LDA gives BaZrO₃ perovskite (1 Zn_Zr + 1 O vacancy per 8 f.u.) (most stable configuration found, cell and ions fully relaxed, Cm symmetry) (remark: not checked against measurements) a theoretical band gap of 2.3 eV.
r²SCAN+rVV10 gives WCl₅ on clean Si₀.₅Ge₀.₅(100)-p(2×2) with buckled dimers (non-dissociative adsorption, θ = 0.82 nm⁻²) (remark: distant slab atoms move, so it may depend on the cell's size; one random arrangement of the alloy; at best metastable, as a reacted form is lower in r2SCAN+rVV10; some Bader basins are ill defined) an adsorbate charge state from Bader charge analysis (net charge, electron gain negative) of -1.44 e.
ωB97M-V/SMD//B3LYP-D4 predicts that the intermediate in aqueous H₂O₂ oxidation of the Ga-As bond in the Ga(OH)₂(H₂O)-AsH₂ GaAs cluster model (3 further explicit waters, etchant at 1 mol/L, multistep oxidation; at this point: with the bond whole and a new group other than water on the metal) has a Ga(central)–As(leaving) Wiberg index of 0.98, an IAO charge on the central Ga atom of 1.04 e and an IAO partial charge of the leaving arsenic atom of -0.11 e.
rev-vdW-DF2 predicts that substitutional S on the Se sublattice next to an adjacent V_Se in the same Se sublayer of unsupported monolayer 2H-WSe₂ (remark: not checked against measurements) has a formation energy in charge state 0, referenced to the α-S and solid Se elemental phases of 2.19 eV.
PBEsol ΔSCF on r²SCAN geometries gives an O atom (bonded to 3 Hf at 2.02 to 2.26 Å; 2.4 Å from the defect's centre; 4.5 Å into the monoclinic HfO2(010) from the electrode's outer plane) at an O vacancy (4.4 Å into the monoclinic HfO2(010) from the electrode's outer plane) in a stack of TiN(001)/m-HfO₂(010)/TiN(001) stack (remark: atoms' shifts narrowly missed their lab check; one small model of the interface; the stack has a lower, rebuilt form) an O 1s CLS vs. the same atom with the defect absent of 0.34 eV, an initial-state contribution to the O 1s core-level shift relative to the same atom without the defect of 0.39 eV and a final-state term of ΔEB(O 1s) relative to the same atom in the defect-free model of -0.05 eV.
TASK gives interstitial O near the interface of orthorhombic Hf0.5Zr0.5O2(100) on amorphous SiO2 (0.5 Å into the amorphous SiO2 from interface 2, bonded to 1 O + 1 Zr at charge 0, bonded to 1 Hf + 1 Si + 1 Zr at charge -2) (remark: one site in one model; the same calculation in HSE06 missed its lab check) a thermodynamic transition level (0/-2) with respect to the valence band maximum of orthorhombic Hf₀.₅Zr₀.₅O₂ of 1.06 eV.
r²SCAN+rVV10//rev-vdW-DF2 gives Ni(dmap) adsorbed on Ni/Si-terminated NiSi(111) precovered with 13.0 Si per nm² (1.54 nm² cell, dmap: 1-dimethylamino-2-propoxide) (remark: the same calculation in rev-vdW-DF2 missed its lab check on clean surfaces; the surface itself rearranges; the search may have missed a lower arrangement of the layer; the clean surface's cell may differ in width) a change in adsorbate binding energy from the clean surface (positive = weakened, negative = strengthened) of 0.19 eV.
rev-vdW-DF2 predicts that atomic O adsorbed on Ir(100) (remark: this method missed its lab check) has a ΔEf [H₂O(g)/H₂(g) reference] of 0.31 eV.